Calculated properties

the gas-phase ligand exchange TiI4 + SiH2Cl2 → TiClI3 + SiH2ClI by r2SCAN-D4//ωB97X-D3(BJ) (remark: not checked against measurements) -> Δ‡H at 298 K (singlet PES, referenced to separated reactants) 103.7 kJ mol⁻¹
Cu(110) slab, initially bare, with I surface coverage of 8.4 atoms per square nanometre, removal of one surface atom as CuI(g), in-plane supercell area: 0.72 nm2 by r2SCAN+rVV10 (remark: not checked against measurements; a rebuilt layer, which a real surface needn't reach; an upper bound) -> lowest removal energy found among the sites, with any ligands supplied by the surface 3.08 eV
clean Si-Co-Si trilayer-terminated CoSi₂(111), O atom (bonded to N, and to Si of the surface) of intact adsorbed Co(CO)3(NO), θ = 0.91 nm⁻² by r2SCAN ΔSCF on r2SCAN+rVV10 geometries (remark: its lab check passed, but had no case like this; at best metastable, as a reacted form is lower) -> binding energy of the O 1s photoemission line (zero at the Fermi level, calibrated using one measured line) 530.92 eV
cleavage of hydrogen from surface-bound CH₂N, with HCN and H both staying adsorbed, on Al₃Ta(110) terminated by aluminum by rev-vdW-DF2 (remark: this method missed its lab check) -> activation energy from the adsorbed reactant 1.56 eV
gaseous IrF(CO)2⁺, doublet, cation of: dicarbonylfluoroiridium by ωB97X-D3(BJ) -> minimum Hirshfeld spin population on a single CO ligand 0.00, maximum Hirshfeld spin population on a single CO ligand 0.01
fourth transition state in the aqueous cleavage of the Si-O bond of SiF3-OSi(OH)3 (a cluster model of SiO2) by F⁻ with NH4⁺, 3 further explicit waters, etchant at 1 mol/L, its parts already together, associative path; at this point: H transfer by ωB97M-V/SMD//B3LYP-D4 -> WBI(Si–O_leaving) 0.41, charge of the central Si in Knizia's intrinsic atomic orbital scheme 1.96 e, leaving O atom charge (IAO) -0.92 e
CsCl-type IrAl by PBEsol (remark: not checked against measurements) -> Sharvin conductance per unit area through the (001) plane 0.342 ×10¹⁵ S/m², Sharvin conductance per unit area through the (110) plane 0.323 ×10¹⁵ S/m², Sharvin conductance per unit area through the (111) plane 0.326 ×10¹⁵ S/m², direction-averaged specific Sharvin conductance 0.328 ×10¹⁵ S/m²
vacant O site with 2 of the surrounding O atoms replaced by 2 N near the SiO₂/InGaZnO₄ interface (both amorphous, model 2), 2.3 Å into the a-InGaZnO₄ from interface 1 by HSE06 (remark: one site in one model; the defect moves or rebonds away from this site; an unsure charge correction; a lower structure may be missing; a nearby site is lower; a lower state of another sort isn't counted; includes a wider rearrangement of the stack; its depth differs with its charge; not checked against measurements) -> passivation reaction energy (exothermic negative), chemical potentials from N₂ and O₂ molecules, Fermi level at midgap of amorphous InGaZnO₄ 6.21 eV
(011̄2) surface of InF₃, reaction In* + 3 F* + 2 HCOOH(g) → In vacancy + InF(HCOO)2(g) + 2 HF(g) at a top In atom (originally bonded to 6 F), in-plane supercell area: 1.17 nm2 by ωB97M-V//r2SCAN+rVV10 (remark: r2SCAN+rVV10 missed its lab check on which materials etch) -> energy change of the overall reaction per etched atom 3.82 eV
SiO₂ (P3₁21, #152), low-quartz structure, tension ∥ [21̄1̄0], all other σ_ij = 0 by HSE06 on r2SCAN geometries (remark: the same calculation in r2SCAN missed its lab check; in r2SCAN an instability sets in before the peak) -> tensile σ_ideal (estimated at r2SCAN ε_peak) 50.3 GPa
neutral Na atom interacting with a neutral Ar atom in vacuum, lowest-lying state found, rV(r)/(Z_1Z_2) in atomic units by scalar-relativistic r2SCAN (remark: not checked against measurements) -> Coulomb screening factor for atoms 0.4 Å apart 0.135, Coulomb screening factor for atoms 0.45 Å apart 0.115, Coulomb screening factor for atoms 0.5 Å apart 0.0955, Coulomb screening factor for atoms 0.6 Å apart 0.0646, Coulomb screening factor for atoms 0.7 Å apart 0.0452, Coulomb screening factor for atoms 0.8 Å apart 0.0331
gaseous Rh(C2H4)(C2H5)(acac)I, acac: acetylacetonate by ωB97X-D3(BJ) -> net dipole moment 6.22 D
bare W(110) surface, reaction C6H13S* + H2O → HexSH + OH* at a full inhibitor layer of hexanethiol (bound by HexSH → C6H13S* + ½ H2; 6.1 per nm²), surface cell area 1.48 nm², p = 10 Pa by transition-state theory on optB88-vdW//r2SCAN+rVV10 (remark: r2SCAN+rVV10 missed its lab check on layers' densities and losses; a higher saddle may lie on the way; an unconfirmed saddle; includes a rearrangement of the surface; the loss may only thin the layer; the reference surface relaxed to a lower form; the saddle may be that of another motion; with estimated vibrations) -> log10 of the net rate per site in s⁻¹ at 150 °C, for this reaction in the absence of competing ones -19.4, log10 of the net rate per site in s⁻¹ at 250 °C, for this reaction in the absence of competing ones -14.2, log10 of the net rate per site in s⁻¹ at 350 °C, for this reaction in the absence of competing ones -10.7, log10 of the net rate per site in s⁻¹ at 450 °C, for this reaction in the absence of competing ones -8.2
attack of HF(aq) that breaks the Si–N bond of Si(NHSiH₃)₂(NH₂)-NHSiH₃ (a cluster representing silicon nitride), explicit solvation by 3 further H2O, 1 mol dm⁻³ etchant, by an associative mechanism by ωB97M-V/C-PCM//B3LYP-D4 (remark: this method missed its lab check) -> product-complex free energy at 25 °C, referenced to the free reactants -68.9 kJ mol⁻¹
gas-phase reaction WMeCl5 → WCl5 + Me by ωB97M-V//PBE0-D3(BJ) (remark: spin-orbit coupling is treated only roughly) -> bond dissociation energy at 298 K (as an enthalpy) 84.8 kJ mol⁻¹, Gibbs free energy of reaction at 298 K and 1 bar 39 kJ mol⁻¹, Gibbs free energy of reaction at 500 K and 1 bar 8 kJ mol⁻¹, Gibbs free energy of reaction at 700 K and 1 bar -22 kJ mol⁻¹
α-Al₂O₃ (R3̄c, #167), Ga substitutional on Al neighboring a F substitutional on O, charge -1, atom: Al with 5 O at 1.81 to 1.99 Å and 1 F at 1.90 Å, 1.9 Å from the defect by r²SCAN -> ground-state partial charge on aluminum from Bader analysis 2.52 e, change in Al Bader charge relative to the perfect crystal 0.00 e